With transition-state theory with Eckart tunneling on r²SCAN-D4//ωB97X-D3(BJ), we obtain for the gas-phase protolysis Rh(Me-amd)(CO)2 + N2H4 → Rh(NH2NH)(CO)2 + HMe-amd (HMe-amd: N,N'-dimethylacetamidine, Me-amd: N,N'-dimethylacetamidinate) (remark: the same calculation in ωB97M-V missed its lab check on rates; overstated, as the saddle lies below the reactants) a log₁₀ of the second-order rate constant (cm³ molecule⁻¹ s⁻¹) in the infinite-pressure limit at 100 °C of -12.7, a log₁₀ of the second-order rate constant (cm³ molecule⁻¹ s⁻¹) in the infinite-pressure limit at 200 °C of -11.8, a log₁₀ of the second-order rate constant (cm³ molecule⁻¹ s⁻¹) in the infinite-pressure limit at 300 °C of -12.0 and a log₁₀ of the second-order rate constant (cm³ molecule⁻¹ s⁻¹) in the infinite-pressure limit at 400 °C of -12.4. With HSE06 on r²SCAN geometries, we obtain for a Ga atom (neighbours O at 1.79, 1.86, 1.90 and 1.91 Å; nearest metal Ga at 3.10 Å; 6.5 Å from the defect) at an O vacancy holding one H (charge 0; as H on metal; the missing O was bonded to 3 Ga; nearest metals Ga at 1.5 Å, Ga at 2.0 Å, Ga at 3.0 Å, Ga at 3.2 Å and Ga at 3.3 Å) in Ga2O3 (amorphous) (remark: a learned potential made the glass; this form is never the stable one in HSE06) an atomic s spin population ρs in the PAW sphere of 0.009 electrons, a np↑ − np↓ within the atomic PAW sphere of 0.010 electrons and a d contribution to the atomic spin moment inside the PAW sphere of 0.001 electrons. With HSE06 on r²SCAN+rVV10 geometries, we obtain for layered hexagonal (held flat) AlN with Ca on 8.33% of the cation sites and Hf on 8.33% of the cation sites (clamped to the wurtzite phase's (0001) plane at -2% biaxial strain, one quasi-random Al40Ca4Hf4N48 cell) (remark: not checked against measurements) a ΔEv (Ev minus that of the wurtzite film, anion-referenced) of 0.78 eV and a ΔEc (conduction-band edge minus that of the wurtzite film, anion-referenced) of 0.28 eV. Calculations on H substituting for one Cu atom at a depth of 1.2 Å in Cu(110) (H against the vacancy wall, formation of the vacancy counted) with BEEF-vdW on rescaled rev-vdW-DF2 geometries (remark: the same calculation in rev-vdW-DF2 missed its lab check on pure metals; metastable, as a structure with a displaced host atom lies lower) yield a substitution energy of H for Cu, H from gaseous ½ H2, Cu returned to solid Cu of 0.91 eV and an E_seg (vs. equivalent site 3.7 Å deep, negative when this site is preferred) of -0.50 eV. Calculations on wurtzite AlN with Sr on 12.5% of the cation sites and Ge on 12.5% of the cation sites (stress-free, one quasi-random Al36Sr6Ge6N48 cell, uniform polarization reversal through the layered hexagonal structure) with r2SCAN (remark: not checked against measurements) yield a ferroelectric switching energy barrier of 351.4 meV per formula unit, a total energy change on polarization reversal with the dopant configuration frozen of -11.7 meV per formula unit and a spontaneous polarisation along c, taken as half the switched charge of 126.7 μC cm⁻². Calculations on W substituting for Hf adjacent to Si substituting for Hf in monoclinic HfO2 (total magnetic moment 0 μB for q = +2 and 1 μB for q = +1) with r2SCAN (remark: the host also self-traps holes; such values missed their lab check) yield a luminescence band width at 0 K for capture of a hole by the defect with charge +1 of 0.51 eV. With RPBE on r²SCAN geometries, we obtain for vacancy-assisted Sn migration in NbC (Fm-3m, no. 225) (substituting for Nb, as a complex with a vacant Nb site) (remark: not checked against measurements; the ideal crystal is unstable in this method; an upper bound; activation energies built on it missed their lab check) a migration energy for three-dimensional diffusion of 4.57 eV and an energy of the highest solute–vacancy exchange transition state above the lowest-energy solute–vacancy pair of 1.67 eV. Calculations on the reaction Ir(CH2CHCH2)(CH2CCH2)* → Ir(CH2CHCH2)* + CH2CCH2* on Si-terminated IrSi(011) (axes b < a < c) precovered with 15.3 Si per nm² (surface cell area 1.57 nm²) with harmonic transition-state theory on r²SCAN+rVV10//rev-vdW-DF2 (remark: the same calculation in rev-vdW-DF2 missed its lab check on clean surfaces' barriers; the surface itself rearranges; the saddle has no imaginary mode on a rigid slab; the layer is metastable; the saddle is mainly another motion than the bond's breaking) yield a log10 kf(200 °C) in s⁻¹ of -1.0, a log10 kf(300 °C) in s⁻¹ of 1.4 and a log10 kf(400 °C) in s⁻¹ of 3.1. Calculations on the reaction Pt(CH3)(Cp)* → Pt(Cp)* + CH3* on Pt(111) with harmonic transition-state theory on r²SCAN+rVV10//rev-vdW-DF2 (remark: the same calculation in rev-vdW-DF2 missed its lab check on barriers; an adsorbate's ring lies on the surface, and has nearly left its metal) yield a log10 kf(200 °C) in s⁻¹ of 6.9, a log10 kf(300 °C) in s⁻¹ of 7.9 and a log10 kf(400 °C) in s⁻¹ of 8.7. With rev-vdW-DF2, we obtain for COOH adsorbed on Mo(321) with a precoverage of 2.7 CH2CHCH2 nm⁻² (surface cell area 1.11 nm²) a net Bader charge of the adsorbate of -1.06 e, a change in surface work function after adsorption of -0.04 eV and an upper end of the adsorbate's harmonic vibrational spectrum of 3519 1/cm. With rev-vdW-DF2, we obtain for Co_n (n = 5) on bare rutile-phase TiO2(110) (lowest total energy among the structures sampled, no cluster-surface reaction) (remark: the same calculation in r2SCAN+rVV10 missed its lab check; includes a change of depth between the clusters; another search's cluster is lower in this method; depends on the slab's thickness) an E_3 + E_2 − EN (adsorbed clusters, N the total number of atoms) of 1.90 eV. With transition-state theory on HSE06-D3(BJ)//r²SCAN+rVV10, we obtain for the etch step (*O)Si(OH)3 + H2O(g) → *OH + Si(OH)4(g) (H2O breaking the last Si-O back bond, with a neighbouring group of the surface as the proton's relay; once the site has reacted with 2 H2O) on α-quartz SiO2(10-10) with a vicinal silanol density of 7.6 nm⁻² (1.31 nm² surface cell) (remark: r2SCAN+rVV10 missed its lab check on barriers) a base-10 logarithm of the reaction rate in s⁻¹ per unoccupied site, starting from the gaseous reactant at 1 Torr and 250 °C of -11.0, a base-10 logarithm of the reaction rate in s⁻¹ per unoccupied site, starting from the gaseous reactant at 1 Torr and 600 °C of -6.1, a log10 of the elementary-step rate constant in s⁻¹ from the adsorbed state at T = 25 °C of -20.6, a log10 of the elementary-step rate constant in s⁻¹ from the adsorbed state at T = 250 °C of -6.4 and a log10 of the elementary-step rate constant in s⁻¹ from the adsorbed state at T = 600 °C of 1.1. Calculations on F on O's site in amorphous InGaZnO4 (at an O site originally bonded to Zn at 1.91 Å, In at 2.09 Å, In at 2.18 Å, In at 2.27 Å) with HISS (remark: a learned potential made the glass; not checked against measurements; one site in one model) yield a Fermi level, counted upwards from the conduction band minimum, at which the ion takes two electrons and parts into a neutral O vacancy and a distant ion (charge +1) of -0.10 eV. With LDA, we obtain for polar orthorhombic (Pca21) Hf0.5Zr0.5O2 with Tm on 6.25% of the cation sites and compensating vacancies on 1.56% of the O sites (stress-free, one quasi-random Hf15Zr15Tm2O63 cell, single domain, axis 1 the long one and 3 along the polarization as counted from fluorite) (remark: not checked against measurements) a piezoelectric stress constant e33 of -1.48 C m⁻², a piezoelectric stress constant e31 of -0.89 C m⁻², a piezoelectric stress constant e32 of -1.43 C m⁻², a piezoelectric stress constant e15 of -0.10 C m⁻² and a piezoelectric stress constant e24 of 0.72 C m⁻². Calculations on Y substituting for Ta in Ta5N6 (P63/mcm, no. 193) (most stable of the symmetry-inequivalent sites) with r2SCAN yield a net Bader charge of yttrium of 1.92 e, an Y site moment, m(Y) of 0 μB, a relaxation volume of 7.2 Å^3 and a d_min(Y-N) of 2.24 Å. With PBEsol on r²SCAN geometries, we obtain for an extra Nb atom in amorphous MoN (relaxed from the largest voids, mean over sites) (remark: not checked against measurements; a learned potential made the glass) an insertion energy relative to bulk Nb of -1.07 eV.